Calculated properties

| compound | functional | ionization energy [eV] |
|---|---|---|
| (0 0 1) alpha-niobium oxyphosphate surface | r²SCAN | 9.14 |